Formula, Symmetry, System, Theory, Remark, Arrhenius activation energy at 300 °C of the net-transport (not tracer) diffusivity of Ir (along b) [eV], Log10 of the net-transport (not tracer) diffusivity of Ir in cm²/s at 100 °C (along b), Log10 of the net-transport (not tracer) diffusivity of Ir in cm²/s at 300 °C (along b), Log10 of the net-transport (not tracer) diffusivity of Ir in cm²/s at 400 °C (along b), Prefactor of the net-transport (not tracer) diffusivity of Ir (along b) [cm²/s], Activation volume of the net-transport (not tracer) diffusivity of Ir (along b) [atomic volumes]
IrSi, Pnma, ideal stoichiometry, r²SCAN + transition-state theory with r²SCAN vibrations, "this method missed its lab check on diffusion in compounds; the perfect crystal would probably distort at 0 K; the crystal distorts easily, so it may depend on the cell; may not be converged with the cell's size; a lower path may exist", 3.78, -55.5, -37.6, -32.7, 4e-05, 0.35